Within rev-vdW-DF2, H₂O adsorbed on the Si-terminated TaSi₂(101̄2) surface pre-covered by 11.8 O nm⁻² (1.53 nm² cell) (remark: the surface itself rearranges; the layer rearranges into a lower form than its reference) is found to have a shortest O–Si bond length between adsorbate and surface of 1.92 Å and a longest O–H bond in the adsorbed species of 1.00 Å.

Within rev-vdW-DF2, OH adsorbed on Si-terminated IrSi(011) (axes b < a < c) precovered with 5.1 OH per nm² (1.57 nm² cell) (remark: the layer rearranges into a higher form than its reference, and a lower one may exist) is found to have a shortest O–Si bond length between adsorbate and surface of 1.65 Å and an O-H bond length of the adsorbed species of 0.99 Å.